Computed values

* NbDyEu2O6 in #87: HSE06 (remark: 4f levels left out) calculated band gap 1.83 eV
* In2Mg5Si2 in #64: r2SCAN nearest neighbours (Si–Si) 2.33 Å, nearest neighbours (Mg–Si) 2.68 Å, nearest neighbours (Mg–In) 3.01 Å
* W4CaSr3Ba8O24 in #2: r2SCAN shifted to the HSE06 gap refractive index at long wavelengths 2.03, electronic permittivity 4.13, refractive index at 589 nm 2.08, birefringence at long wavelengths 0.013, birefringence at 589 nm 0.013, Abbe number 28
* Sc3MoB7 in Cmcm: r2SCAN mean Bader basin volume (Sc) 9.9 Å³, mean Bader basin volume (Mo) 12.6 Å³, mean Bader basin volume (B) 10.3 Å³